Compound  Space group  System  Functional  Remark  Result
MgO (magnesium monoxide)  Fm$\bar{3}$m, #225  niobium dopant on a magnesium site, lowest-energy configuration for each charge state  DD-r2SCAN  the supercell may bias an open shell's anisotropy; not checked against measurements  (dE_f/dε_∥)_min over orientations, (001) biaxial strain, tension positive, q = +1, E$_{F}$ = E$_{VBM}$ -124 meV/%; max. slope of formation energy vs. (001) biaxial tensile strain across orientational variants of the defect, q = +1, E$_{F}$ = VBM -85 meV/%; dE_f/dε for uniaxial stress ∥ [110] (ε > 0 in tension, q = +1, E$_{F}$ = E$_{VBM}$, min. over orientations) -58 meV/%; upper limit over orientations of the formation energy vs. tensile strain slope, uniaxial stress along [110], charge +1, Fermi energy at the valence band edge -40 meV/%
β-trisilicon tetranitride  -  boron dopant on a silicon site paired with a boron dopant on a silicon site, lowest-energy configuration for each charge state  DD-r2SCAN  the supercell may bias an open shell's anisotropy; not checked against measurements  slope of defect formation energy vs. (001) biaxial tensile strain, charge state -1, Fermi level at VBM 290 meV/%; dE_f/dε for uniaxial stress ∥ [100] (ε > 0 in tension, q = -1, E$_{F}$ = E$_{VBM}$, min. over orientations) 78 meV/%; upper limit over orientations of the formation energy vs. tensile strain slope, uniaxial stress along [100], charge -1, Fermi energy at the valence band edge 94 meV/%
theta-aluminium oxide  C2/m, #12  nitrogen dopant on an oxygen site paired with a fluorine dopant on an oxygen site, lowest-energy configuration for each charge state  hybrid DFT (HSE06)  the supercell may bias an open shell's anisotropy; not checked against measurements  slope of defect formation energy vs. (001) biaxial tensile strain, charge state +1, Fermi level at VBM -114 meV/%; dE_f/dε (uniaxial stress ∥ [100], tensile ε > 0, q = +1, E$_{F}$ = E$_{VBM}$) -19 meV/%
low quartz (silicon(IV) oxide)  -  fluorine interstitial paired with a carbon dopant on an oxygen site, lowest-energy configuration for each charge state  hybrid DFT (HSE06)  the supercell may bias an open shell's anisotropy; not checked against measurements  slope of the defect formation energy versus biaxial strain in the (001) plane (tensile positive) for charge state 0 -75 meV/%; strain sensitivity of the defect formation energy under [100] uniaxial tensile stress, signed minimum over orientations (q = 0) -59 meV/%; highest slope of formation energy vs. tensile strain among defect orientations, uniaxial stress along [100], charge 0 -16 meV/%
monoclinic HfO2  P21/c  Fe on Hf's site, in its lowest form at each charge  DD-r2SCAN  the supercell may bias an open shell's anisotropy; not checked against measurements  slope of defect formation energy vs. (001) biaxial tensile strain, charge state -1, Fermi level at VBM 50 meV/%; dE_f/dε (uniaxial stress ∥ [100], tensile ε > 0, q = -1, E$_{F}$ = E$_{VBM}$) -30 meV/%
bixbyite In2O3  Ia-3  interstitial F next to interstitial H, in its lowest form at each charge  hybrid DFT (HSE06)  the supercell may bias an open shell's anisotropy; not checked against measurements  (dE_f/dε_∥)_min over orientations, (001) biaxial strain, tension positive, q = +1, E$_{F}$ = E$_{VBM}$ -197 meV/%; max. slope of formation energy vs. (001) biaxial tensile strain across orientational variants of the defect, q = +1, E$_{F}$ = VBM -62 meV/%; dE_f/dε for uniaxial stress ∥ [110] (ε > 0 in tension, q = +1, E$_{F}$ = E$_{VBM}$, min. over orientations) -76 meV/%; upper limit over orientations of the formation energy vs. tensile strain slope, uniaxial stress along [110], charge +1, Fermi energy at the valence band edge 7 meV/%
InGaZnO$_{4}$ (indium gallium zinc oxide)  P2/m, #10  lithium dopant on a zinc site paired with a hafnium dopant on an indium site, cation-ordered structure, lowest-energy configuration for each charge state  DD-r2SCAN  the pair may not be bound; the supercell may bias an open shell's anisotropy; not checked against measurements  slope of defect formation energy vs. (001) biaxial tensile strain, charge state +2, Fermi level at VBM 111 meV/%; dE_f/dε (uniaxial stress ∥ [100], tensile ε > 0, q = +2, E$_{F}$ = E$_{VBM}$) -1 meV/%
HfZrO4  Pc  Fe on Hf's site, an ordered alloy, in its lowest form at each charge  DFT (r2SCAN)  the supercell may bias an open shell's anisotropy; not checked against measurements  slope of defect formation energy vs. (001) biaxial tensile strain, charge state -1, Fermi level at VBM 24 meV/%; dE_f/dε (uniaxial stress ∥ [100], tensile ε > 0, q = -1, E$_{F}$ = E$_{VBM}$) 16 meV/%